{"formula": "lithium aluminum hydride LiAlH₄", "sg": "P2₁2₁2", "xc": "r²SCAN", "mean reaction energy for full H₂ release [eV per molecule]": 0.49, "maximum mass loss as H₂ [%]": 10.62}